compound	system	theory	remark	result
benzotriazole adsorbed on TiN(111), with a full layer of O in the places of the next N, and H on one O in three	coverage 1.08 per nm², intact	r2SCAN+rVV10	an idealized termination	E_def(surface) 0.08 eV; adsorbate deformation energy 0.10 eV; interaction energy of adsorbate and substrate frozen in their adsorbed geometries -1.18 eV; nonlocal dispersion contribution to the adsorption energy -0.43 eV
SiCl4 on fluorinated cubic bixbyite In2O3(111) at 10.1 F nm⁻²	adsorbed as the whole molecule, 0.56 per square nanometre	r2SCAN+rVV10	one of several forms of this termination; at best metastable, as a reacted form is lower in r2SCAN+rVV10; a bond of the surface opens	E_def(surface) 1.58 eV; adsorbate deformation energy 2.35 eV; interaction energy of adsorbate and substrate frozen in their adsorbed geometries -4.65 eV; nonlocal dispersion contribution to the adsorption energy -0.50 eV; ΔE_ZPE on adsorption 0.03 eV; highest normal-mode wavenumber of the adsorbate in the harmonic approximation 657 cm⁻¹
SiMe3(NMe2) adsorbed on bare AlN(10-10)	adsorbed as the whole molecule, 1.08 per square nanometre	r2SCAN+rVV10	at best metastable, as a reacted form is lower in r2SCAN+rVV10	E_def(surface) 0.34 eV; adsorbate deformation energy 0.45 eV; interaction energy of adsorbate and substrate frozen in their adsorbed geometries -2.69 eV; nonlocal dispersion contribution to the adsorption energy -0.55 eV
MeSH adsorbed on bare NiSi(010), in the setting Pnma, whose b is the shortest axis	adsorbed as the whole molecule, 0.89 per square nanometre	r2SCAN+rVV10	the thin slab distorts; the surface is metastable, as it has a lower form; at best metastable, as a reacted form is lower in r2SCAN+rVV10	E_def(surface) 0.13 eV; adsorbate deformation energy 0.01 eV; interaction energy of adsorbate and substrate frozen in their adsorbed geometries -1.25 eV; nonlocal dispersion contribution to the adsorption energy -0.25 eV; ΔE_ZPE on adsorption 0.05 eV; highest normal-mode wavenumber of the adsorbate in the harmonic approximation 3146 cm⁻¹
tricarbonyl(1,3-cyclohexadiene)ruthenium adsorbed on Ru(0001), with a full layer of H in fcc hollows	adsorbed as the whole molecule, 0.99 per square nanometre	r2SCAN+rVV10	-	E_def(surface) 0.00 eV; adsorbate deformation energy 0.01 eV; interaction energy of adsorbate and substrate frozen in their adsorbed geometries -0.67 eV; nonlocal dispersion contribution to the adsorption energy -0.54 eV
adsorbed CO on fluorinated monoclinic-phase HfO2(001) with a bridging F density of 7.6 nm⁻²	adsorbed as the whole molecule, 0.95 per square nanometre	r2SCAN+rVV10	one of several forms of this termination; the surface is metastable, as it has a lower form	E_def(surface) 0.08 eV; adsorbate deformation energy 0.00 eV; interaction energy of adsorbate and substrate frozen in their adsorbed geometries -0.71 eV; nonlocal dispersion contribution to the adsorption energy -0.14 eV; ΔE_ZPE on adsorption 0.06 eV; highest normal-mode wavenumber of the adsorbate in the harmonic approximation 2245 cm⁻¹
BH3 on a clean germanium (100) surface, p(2×2) reconstruction with asymmetric (buckled) dimers	adsorbed as the whole molecule, 0.78 per square nanometre	r2SCAN+rVV10	-	E_def(surface) 0.27 eV; adsorbate deformation energy 1.51 eV; interaction energy of adsorbate and substrate frozen in their adsorbed geometries -3.27 eV; nonlocal dispersion contribution to the adsorption energy -0.12 eV; ΔE_ZPE on adsorption 0.07 eV; highest normal-mode wavenumber of the adsorbate in the harmonic approximation 2634 cm⁻¹
HfBr4 adsorption complex on OH-covered amorphous SiO2, with 4.1 OH groups/nm²	adsorbed as the whole molecule, 0.69 per square nanometre	r2SCAN+rVV10	distant slab atoms move, so it may depend on the cell's size; one small patch, and a learned potential made the glass; the surface is metastable, as it has a lower form	E_def(surface) 0.62 eV; adsorbate deformation energy 1.12 eV; interaction energy of adsorbate and substrate frozen in their adsorbed geometries -3.01 eV; nonlocal dispersion contribution to the adsorption energy -0.51 eV; ΔE_ZPE on adsorption 0.02 eV; highest normal-mode wavenumber of the adsorbate in the harmonic approximation 254 cm⁻¹
HI adsorption complex on OH-covered amorphous Al2O3, with 7.2 OH groups/nm²	adsorbed as the whole molecule, 0.90 per square nanometre	r2SCAN+rVV10	one small patch, and a learned potential made the glass; the surface is metastable, as it has a lower form; at best metastable, as a reacted form is lower in r2SCAN+rVV10	E_def(surface) 0.05 eV; adsorbate deformation energy 0.02 eV; interaction energy of adsorbate and substrate frozen in their adsorbed geometries -0.54 eV; nonlocal dispersion contribution to the adsorption energy -0.18 eV; ΔE_ZPE on adsorption 0.04 eV; highest normal-mode wavenumber of the adsorbate in the harmonic approximation 1819 cm⁻¹
SiH3 adsorbed on H-terminated Si(100)-(2×1) with one H per dimer atom	adsorbed as the whole molecule, 0.85 per square nanometre	r2SCAN+rVV10	a bond of the surface opens	E_def(surface) 2.38 eV; adsorbate deformation energy 0.02 eV; interaction energy of adsorbate and substrate frozen in their adsorbed geometries -3.16 eV; nonlocal dispersion contribution to the adsorption energy -0.16 eV; ΔE_ZPE on adsorption 0.10 eV; highest normal-mode wavenumber of the adsorbate in the harmonic approximation 2197 cm⁻¹
adsorbed MoCl5 on bare Mo(110)	adsorbed as the whole molecule, 0.89 per square nanometre	r2SCAN+rVV10	at best metastable, as a reacted form is lower in r2SCAN+rVV10	E_def(surface) 0.27 eV; adsorbate deformation energy 2.97 eV; interaction energy of adsorbate and substrate frozen in their adsorbed geometries -10.02 eV; nonlocal dispersion contribution to the adsorption energy -0.87 eV; ΔE_ZPE on adsorption 0.01 eV; highest normal-mode wavenumber of the adsorbate in the harmonic approximation 328 cm⁻¹
Si2H6 on 4H-polytype SiC(0001) whose top Si atoms each carry one OH	adsorbed as the whole molecule, 1.02 per square nanometre	r2SCAN+rVV10	an idealized termination	E_def(surface) 0.01 eV; adsorbate deformation energy 0.05 eV; interaction energy of adsorbate and substrate frozen in their adsorbed geometries -0.35 eV; nonlocal dispersion contribution to the adsorption energy -0.22 eV
SiMe2(NMe2)2 adsorbed on fluorinated β-Ga2O3(010), with 2.9 terminal F and 8.7 bridging F per nm²	coverage 0.73 per nm², intact	r2SCAN+rVV10	the surface is metastable, as it has a lower form	E_def(surface) 1.52 eV; adsorbate deformation energy 1.63 eV; interaction energy of adsorbate and substrate frozen in their adsorbed geometries -5.62 eV; nonlocal dispersion contribution to the adsorption energy -0.79 eV
SF4 on clean NiAl(110)	adsorbed as the whole molecule, 1.08 per square nanometre	r2SCAN+rVV10	at best metastable, as a reacted form is lower in r2SCAN+rVV10	E_def(surface) 0.00 eV; adsorbate deformation energy 0.01 eV; interaction energy of adsorbate and substrate frozen in their adsorbed geometries -0.34 eV; nonlocal dispersion contribution to the adsorption energy -0.20 eV; ΔE_ZPE on adsorption 0.00 eV; highest normal-mode wavenumber of the adsorbate in the harmonic approximation 817 cm⁻¹
SiCl4 adsorbed on bare GaN(10-10)	coverage 1.01 per nm², intact	r2SCAN+rVV10	at best metastable, as a reacted form is lower in r2SCAN+rVV10	E_def(surface) 0.02 eV; adsorbate deformation energy 0.04 eV; interaction energy of adsorbate and substrate frozen in their adsorbed geometries -0.71 eV; nonlocal dispersion contribution to the adsorption energy -0.35 eV; ΔE_ZPE on adsorption 0.01 eV; highest normal-mode wavenumber of the adsorbate in the harmonic approximation 635 cm⁻¹
adsorbed W(CO)6 on bare W(110)	adsorbed as the whole molecule, 0.88 per square nanometre	r2SCAN+rVV10	partly dissociated, with a bond stretched by over 18%; at best metastable, as a reacted form is lower in r2SCAN+rVV10	E_def(surface) 0.82 eV; adsorbate deformation energy 7.41 eV; interaction energy of adsorbate and substrate frozen in their adsorbed geometries -13.76 eV; nonlocal dispersion contribution to the adsorption energy -1.12 eV